DFT results

r2SCAN ΔSCF on r2SCAN+rVV10 geometries gives a Cl atom (bonded to Hf; one of 4 alike) of intact adsorbed HfCl4 on (101) surface of α-cristobalite SiO₂ with NH₂ at a coverage of 4.9 nm⁻² (adsorbed at an areal density of 0.61/nm²) (remark: not checked against measurements; one of several forms of this termination; the surface is metastable, as it has a lower form) a Cl 2p3/2 XPS chemical shift referenced to the Cl atom bonded to Hf in the free HfCl₄ molecule of -3.06 eV, a Cl 2p3/2 CLS in the initial-state approximation, relative to Cl bonded to Hf in isolated HfCl₄ molecules of -2.22 eV and a final-state term of ΔBE(Cl 2p3/2) vs. gas-phase HfCl₄ (reference Cl bonded to Hf) of -0.84 eV.